Calculated properties

## MgCdSTe (space group R3m)
DFT (r2SCAN) results
calculated band-gap energy: 0.84 eV

## ZrNbGa(100) (space group I4/mmm), 9.6 Å thin film
hybrid DFT (HSE06) results
calculated band-gap energy: 0.00 eV

## InAlTe₃(010) (space group P2₁/c), 4.1 Å thin film
hybrid DFT (HSE06) results
calculated band-gap energy: 2.43 eV

## Ti₃Fe₂Pd(110) (space group P4/mmm), 8.1 Å thin film
r2SCAN+rVV10 results
calculated band-gap energy: 0.00 eV

## Y2GeCl2 (space group P-3m1)
HSE06+D3 results
calculated band-gap energy: 0.49 eV

## BaCa3Zn2N2Sb2 (space group Pm)
SCAN results
calculated band-gap energy: 0.37 eV

## Y₂Hf₂N₃(001) (space group C2/m), 16.4 Å thin film
r2SCAN+SOC results
calculated band-gap energy: 0.00 eV

## TiGa₂(001) (space group I4₁/amd), 12.1 Å thin film
hybrid DFT (HSE06) results
calculated band-gap energy: 0.00 eV

## Ba₂SO₅ (space group C2)
DFT-PBEsol results
calculated band-gap energy: 1.69 eV

## WPt₃(100) (space group Pmmn), 9.1 Å thin film
r2SCAN+SOC results
calculated band-gap energy: 0.00 eV

## Zr₂TiRh₃(001) (space group Immm), 21.9 Å thin film
DFT-PBEsol results
calculated band-gap energy: 0.00 eV

## La2NiGa6 (space group Fm-3m), (111) surface, 15.3 Å film
BEEF-vdW results
calculated band-gap energy: 0.00 eV